{"formula": "amorphous In-Zn mixed oxide with a molar In-to-Zn ratio of 1:2", "case": "O atom (bonded to 1 In and 3 Zn; 3.49 Å from the defect) at interstitial H (charge +1; as a hydroxyl; nearest metals Zn at 2.5 Å, Zn at 2.6 Å, In at 2.6 Å, In at 2.6 Å and Zn at 2.8 Å)", "xc": "r²SCAN", "remark": "not checked against measurements; a learned potential made the glass; without the cell's charged background, about 0.2 eV higher per unit of positive charge; with the core hole its sign may differ", "initial-state ΔBE(O 1s) vs. the O mean in the defect-free film [eV]": 0.17, "initial-state ΔBE(O 1s) vs. the same atom without the defect [eV]": 0.09}
{"formula": "non-crystalline In–Ga–Zn oxide with [In]:[Ga]:[Zn] = 1:2:1", "case": "O atom (bonded to 1 In and 2 Ga; 2.79 Å from the defect) at interstitial H (charge -1; as a hydroxyl; nearest metals Ga at 2.3 Å, In at 2.5 Å, Ga at 2.6 Å, In at 2.8 Å and Ga at 2.9 Å)", "xc": "r²SCAN", "remark": "not checked against measurements; a learned potential made the glass; it may ionize in a larger cell; metals trap two of the electrons, and in HSE06 such forms are almost never as stable as charge +1; includes a lasting rearrangement of the glass; without the cell's charged background, about 0.2 eV higher per unit of positive charge; with the core hole its sign may differ", "initial-state ΔBE(O 1s) vs. the O mean in the defect-free film [eV]": 0.26, "initial-state ΔBE(O 1s) vs. the same atom without the defect [eV]": -0.19}